Simulation summary

Formula, Space group, Case, Functional, Remark, Result
bare C54-TiSi2(001), -, "C atom (bonded to 3 H and N; C-N 1.43 Å) of intact adsorbed W(NtBu)2(NMe2)2, coverage 0.64 per nm²", RPBE ΔSCF on r²SCAN+rVV10 geometries, "its lab check passed, but had no case like this; the thin slab distorts; the surface is metastable, as it has a lower form; partly dissociated, with a bond stretched by over 18%; a bond of the surface opens", "core-level C 1s binding energy (from the Fermi level, calibrated to one measured line) 285.52 eV"
monoclinic HfO2, "P2_1/c, #14", "Nb substituting for Hf complexed with Y substituting for Hf (Nb_Hf–Y_Hf), charge -1, spin 1/2, about C1 symmetry, nucleus: O with 1 Hf at 2.01 Å, 1 Nb at 2.02 Å and 1 Y at 2.27 Å, 2.02 Å from the atom with the most spin", PBEsol on HSE06 geometries, -, isotropic ¹⁷O hyperfine coupling a 4.47 MHz; axial ¹⁷O hyperfine coupling b (A∥ = a + 2b) -4.41 MHz; quadrupole coupling eQVzz/h of ¹⁷O -1.60 MHz; net spin on the atom (in its Voronoi cell) 0.042 electrons
zero-bias junction of FE ZrO2(001) (Pca2_1) with Ti-terminated TiN(111) on both sides, -, "8 cation planes thick, rock-salt TiN strained to fit the film, abrupt single-domain model, polarization counted from cubic fluorite, with 1/2 F added for each outermost cation at its top interface, polarized toward the top interface", PBEsol on r²SCAN+rVV10 geometries, "not checked against measurements; a band edge is near the Fermi level in r2SCAN+rVV10, so carriers may spill into the film in the reference capacitor; electrons in the film probably pin an interface's barrier in the reference capacitor", shift of the top interface's electron barrier from the stoichiometric interface's 0.45 eV
homogeneous gas-phase protolytic reaction between SnCl2F2 and HF producing SnClF3 and HCl, -, -, PW6B95-D3(BJ)//ωB97X-D3(BJ), the same calculation in ωB97M-V missed its lab check on activation energies, "activation enthalpy at 298 K (from separated reactants, singlet path) 52.5 kJ/mol"
MoOI2* → MoOI* + I* on the Si-terminated Mo5Si3(110) surface, -, -, r²SCAN+rVV10//rev-vdW-DF2, this method puts whole depositions too far uphill, reaction energy (each species adsorbed separately) -0.07 eV
"*IrF6 → *IrF5 + *F on CO*-precovered Ir(211), 7.3 CO* nm⁻²", -, cell cross-section 1.09 nm^2, harmonic transition-state theory on r²SCAN+rVV10//rev-vdW-DF2, "the same calculation in rev-vdW-DF2 missed its lab check on clean surfaces' barriers; the layer has a lower arrangement that the search missed; the barrier may be too high, as the path starts above the reactants' lowest state; the layer rearranges into a higher form than its reference, and a lower one may exist; may be too fast, as any rise to the separated fragments isn't counted", log10 of the forward rate constant in s⁻¹ (200 °C) 4.0; log10 of the forward rate constant in s⁻¹ (300 °C) 5.4; log10 of the forward rate constant in s⁻¹ (400 °C) 6.5
H_i in a-InGaSnZnO (In:Ga:Sn:Zn = 2:1:1:2), -, "145-atom supercell, sample 6", DD-PBE0, "a learned potential made the glass; the activation energy is too high, to judge by measurements on In-Ga-Zn oxides", long-range migration barrier from the deepest site (charge +1) 1.66 eV
a-Al2O3/(-201) β-Ga2O3 heterostructure, -, O atom (bonded to 3 Al at 1.78 to 1.84 Å; 4.6 Å from the defect's centre; 3.6 Å into the amorphous Al2O3 from the other interface) at an O vacancy (charge +2; 5.4 Å into the amorphous Al2O3 from the interface) in a stack, r²SCAN ΔSCF on HSE06 geometries, atoms' shifts narrowly missed their lab check; one small model of the interface; the glass has partly ordered; includes a wider rearrangement of the stack; atoms move off their sites, core-level O 1s binding-energy shift (relative to the same atom without the defect) 1.38 eV
otherwise H-covered diamond(001)-2×1, -, "reaction H(g) + CH3* → CH4(g) (abstraction by a radical) at a surface C atom, a neighbouring C bears H, 1.01 nm² cell", rev-vdW-DF2//r²SCAN+rVV10, not checked against measurements, "adsorption energy before reaction (negative if bound) -0.03 eV; reaction energy (from the separated reactants to the separated products) -0.85 eV; reaction energy (from the separated reactants to the adsorbed products, before desorption) -0.97 eV; desorption energy of the gaseous product 0.11 eV"
hexagonal La2O3, "P-3m1, #164", "Sb substituting for La (Sb_La), net spin moment: 1 μB for charge -1, 0 μB for charge -2, metastable defect configuration for charge -2", r²SCAN, one charge is never the lowest (negative U); the host also self-traps holes; such energies were too low in their lab check, vertical emission energy if radiative (hole capture at charge -2) 1.97 eV
bare Mo(110), -, "ordered monolayer of the thiol C7H8S (R-SH → RS* + ½ H2, R = benzyl), 3.58 molecules per nm², 1 per cell", rev-vdW-DF2, -, mean number of bonds to the surface 4 per molecule; mean bond length from the molecule's S to the surface's Mo 2.56 Å
Ru, "Fm-3m, #225", "relaxed [111] tensile loading at a fixed hydrostatic pressure of 8 GPa, with the pressurized crystal as the stress and strain reference", r²SCAN, -, true tensile stress (at 1% tensile strain) 6.44 GPa; true tensile stress (at 2.5% tensile strain) 15.5 GPa
reactant complex of the gas-phase ligand exchange MoH2Cp2 + Al(N(CH3)2)3 → MoH(N(CH3)2)Cp2 + AlH(N(CH3)2)2, -, spin singlet, PBE0-D3(BJ)//ωB97X-D3(BJ), not checked against measurements, enthalpy at 298 K relative to the separated reactants -60.8 kJ/mol
gas-phase dissociative ionization e⁻ + WO2(OtBu)2 → WO2(OtBu)⁺ + OtBu + 2 e⁻, -, -, PBE0-D3(BJ)//ωB97X-D3(BJ), not checked against measurements, thermochemical threshold energy at 0 K 13.13 eV
"trimethylsilylated α-cristobalite SiO2(101) (2.4 OSiMe3/nm², 2.4 OH/nm²)", -, "C atom (in a molecule with no bond to the surface; bonded to 3 C and Hf; one of 2 alike) of intact adsorbed Hf(MeCp)2Me(OMe), coverage = 0.61/nm2", HSE06 ΔSCF on r²SCAN+rVV10 geometries, "its lab check passed, but had no case like this; one of several forms of this termination", "core-level C 1s binding energy (from the vacuum level of the adsorbate-free surface, calibrated to one measured line) 289.19 eV"
pristine anatase TiO2(101), -, "F atom (bonded to Ti of the surface; F-surface Ti 1.95 Å) of reacted NF3 (split into NO (with O from the slab, with no bond to the surface) and 3 × F (on Ti)), coverage = 0.86/nm2", r²SCAN ΔSCF on r²SCAN+rVV10 geometries, "its lab check passed, but had no case like this; other products may be lower; less sure, as electrons probably drifted into a level that the hole pulls down", "core-level F 1s binding energy (from the vacuum level of the adsorbate-free surface, calibrated to one measured line) 689.79 eV"